Calculated properties

monoclinic NbPdTe2 (P2_1/c) was studied in rVV10, where its density of states within about 0.4 eV of the Fermi level equals 0.528 states/eV per atom, its shear modulus (Hill average) equals 16.42 GPa, its Young's modulus (Hill average) equals 43.67 GPa and its Poisson's ratio (Hill average) equals 0.329. cubic CaCu3O4 (Pm-3n) was studied in r²SCAN+rVV10, where its density of states within about 0.4 eV of the Fermi level equals 0.391 states/eV per atom. Within HSE, Ti3Fe8Al (P3m1) (remark: doubtful) is found to have a density of states within about 0.4 eV of the Fermi level of 0.356 states/eV per atom, a spin polarisation near the Fermi level of -8.24 % and a largest spin moment on one atom of 2.739 μB. A neutral La-site vacancy (V(La)) (next to 3 As, 1 Se and 2 Te) in triclinic La6As3TeSe2 (P-1) (36-site supercell) was studied in HSE, where its density of states within about 0.4 eV of the Fermi level equals 0.289 states/eV per atom. Te substituting for Se (site 1 of 3) in La8As3Se5 (R-3m) (1 in 10) was studied in GGA-PBEsol, where its density of states within about 0.4 eV of the Fermi level equals 0.480 states/eV per atom. Within GGA-PBEsol, tetragonal Ba2TiRuO6 (I4/mmm) is found to have a density of states within about 0.4 eV of the Fermi level of 0.307 states/eV per atom, a spin polarisation near the Fermi level of -39.45 % and a largest spin moment on one atom of 1.140 μB. A neutral W vacancy (site 2 of 3) in NbW6Mo (P4/mmm) (32-atom cell) was studied in r²SCAN, where its density of states within about 0.4 eV of the Fermi level equals 0.491 states/eV per atom. A neutral Cu-site vacancy (V(Cu)) (site 1 of 3) in monoclinic CaCu12 (C2/m) (26-site supercell) was studied in vdW-DF, where its density of states within about 0.4 eV of the Fermi level equals 0.300 states/eV per atom. A neutral Ta-site vacancy (v(Ta)) (site 1 of 3) in orthorhombic Ta4NbV3C8 (Pmm2) (32-site supercell) was studied in r²SCAN, where its density of states within about 0.4 eV of the Fermi level equals 0.352 states/eV per atom. Within rev-vdW-DF2, MoTiTe4 (P-6m2) is found to have a density of states within about 0.4 eV of the Fermi level of 0.426 states/eV per atom. Within GGA-PBEsol, cubic Mn8Co3NiAl4 (P-43m) (remark: doubtful) is found to have a density of states within about 0.4 eV of the Fermi level of 0.611 states/eV per atom, a spin polarisation near the Fermi level of 36.88 % and a largest spin moment on one atom of 2.486 μB. Within r²SCAN, neutral Hf on the vanadium site (Hf(V)) (site 1 of 2) in rhombohedral HfV3C4 (R-3m) (32-site supercell) is found to have a density of states within about 0.4 eV of the Fermi level of 0.397 states/eV per atom. Within LDA, monoclinic Ca2PdPtIn (C2) is found to have a density of states within about 0.4 eV of the Fermi level of 0.408 states/eV per atom. Within HSE, a neutral Pt-site vacancy (V(Pt)) (site 3 of 3) in monoclinic Pt3In (C2/m) (32-site supercell) is found to have a density of states within about 0.4 eV of the Fermi level of 0.425 states/eV per atom. orthorhombic Mo3CP (Cmcm) was studied in TM, where its density of states within about 0.4 eV of the Fermi level equals 0.694 states/eV per atom. Zr substituting for V (site 3 of 5) in V9Mo2 (C2/m) (11.1% Zr) was studied in r²SCAN, where its density of states within about 0.4 eV of the Fermi level equals 1.274 states/eV per atom. Within r²SCAN, neutral Cu on the Mg site (Cu(Mg)) in cubic MgZrRhCu (F-43m) (32-site supercell) is found to have a density of states within about 0.4 eV of the Fermi level of 0.679 states/eV per atom. Al substituting for B in CrB-type NbB (Cmcm) (1 in 14) was studied in SOGGA11, where its density of states within about 0.4 eV of the Fermi level equals 0.257 states/eV per atom. Within r²SCAN+SOC, orthorhombic Au3Zn13 (Amm2) (remark: doubtful) is found to have a density of states within about 0.4 eV of the Fermi level of 0.260 states/eV per atom. A neutral Ta-on-W antisite (next to 1 Mo and 7 Ta) in Ta5W6Mo (Immm) (24-atom cell) was studied in HSE, where its density of states within about 0.4 eV of the Fermi level equals 0.564 states/eV per atom. A neutral Al vacancy (next to 6 Al, 4 Ti and 2 Zr) in ZrTi2Al5 (C2/m) (32-atom cell) was studied in HSE, where its density of states within about 0.4 eV of the Fermi level equals 0.402 states/eV per atom. Within r²SCAN, an Ag-on-Ti substitution (Ag(Ti)) (site 3 of 3) in rhombohedral Ta4Ti3C7 (R3m) (dopant: Ag, 11.1%) is found to have a density of states within about 0.4 eV of the Fermi level of 0.294 states/eV per atom. Within optB88-vdW, a Sn-on-In substitution (Sn(In)) (next to 4 In and 8 Ti) in orthorhombic Ti5In3 (Cmmm) (site fraction 1/12) is found to have a density of states within about 0.4 eV of the Fermi level of 1.264 states/eV per atom. Within r²SCAN, orthorhombic Au4Li2Pd (Immm) is found to have a density of states within about 0.4 eV of the Fermi level of 0.285 states/eV per atom, a shear modulus (Hill average) of 31.61 GPa, a Young's modulus (Hill average) of 86.35 GPa, an energy of mixing from Au4Li3 and Au4Pd3 in the Immm structure of -21.84 meV/atom, a Poisson's ratio (Hill average) of 0.366 and a longitudinal speed of sound in a polycrystal of 3.329 km/s. Gd2Co2B3C (P1) was studied in GGA-PBEsol, where its density of states within about 0.4 eV of the Fermi level equals 0.584 states/eV per atom, its spin polarisation near the Fermi level equals -1.55 %, its largest spin moment on one atom equals 6.937 μB and its energy of mixing from GdCoC2 and GdCoB2 in the Cc structure equals 6.987 meV/atom. Within GGA-PBEsol, a neutral La vacancy (9-fold site) in La8Ge5Te (I-4) (28-atom cell) is found to have a density of states within about 0.4 eV of the Fermi level of 0.630 states/eV per atom. Within mBEEF, pyrochlore La2Ir2O7 is found to have a density of states within about 0.4 eV of the Fermi level of 0.394 states/eV per atom. Within HISS, a Ru-on-Ni substitution (Ru(Ni)) in CuAl2-type Ta2Ni (I4/mcm) (site fraction 1/8) is found to have a density of states within about 0.4 eV of the Fermi level of 0.629 states/eV per atom. A neutral Al vacancy in PtNi3Al4 (I4/mmm) (32-atom cell) was studied in HSE, where its density of states within about 0.4 eV of the Fermi level equals 0.333 states/eV per atom. A Cd-on-Ag substitution (Cd(Ag)) in tetragonal La5Ag (P4/mmm) (site fraction 1/4) was studied in r²SCAN, where its density of states within about 0.4 eV of the Fermi level equals 1.376 states/eV per atom. Within GGA-PBEsol, orthorhombic Ti2NbAl9 (Immm) is found to have a density of states within about 0.4 eV of the Fermi level of 0.370 states/eV per atom, a shear modulus (Hill average) of 97.94 GPa, a Young's modulus (Hill average) of 230.4 GPa, a Poisson's ratio (Hill average) of 0.176, a longitudinal speed of sound in a polycrystal of 8.070 km/s and a transverse speed of sound in a polycrystal of 5.059 km/s. Sc substituting for In in rock-salt InAs (Fm-3m) (1 in 16) was studied in r²SCAN, where its density of states within about 0.4 eV of the Fermi level equals 0.493 states/eV per atom.